Calculated properties

Crystal  Symmetry  System  Theory  Mean radial shift ⟨Δr⟩ of the defect's first neighbours (negative if inward) [Å]  Maximum host-atom displacement [Å]
tetragonal Sr8AuP5  I-4, tetragonal  neutral Sr-site vacancy (site 2 of 2), 28 atoms/cell  r2SCAN  -0.007  1.963